{"formula": "InGaZnO4 (amorphous, low density, 5.24 g/cm³)", "case": "In atom (neighbours O at 2.03, 2.17, 2.25 and 2.33 Å; nearest metal In at 2.99 Å; 2.25 Å from the defect) with the most spin in its sphere at an O vacancy holding one H (charge 0; as H on metal; the missing O was bonded to 2 In and 2 Zn; nearest metals In at 1.8 Å, In at 2.2 Å, Zn at 2.3 Å, Zn at 2.5 Å and Ga at 4.0 Å)", "xc": "HSE06 on r2SCAN geometries", "remark": "not checked against measurements; a learned potential made the glass; this method's Ga and In couplings were 30 to 70% too small in two measured radicals; the isotropic part lacks core polarization; this form is never the stable one in HSE06", "¹¹⁵In isotropic hyperfine coupling constant [MHz]": 4320, "principal value of A(¹¹⁵In) with the smallest magnitude [MHz]": 4242, "principal ¹¹⁵In hyperfine coupling constant of intermediate magnitude [MHz]": 4249, "largest-magnitude principal value of the ¹¹⁵In hyperfine tensor [MHz]": 4468}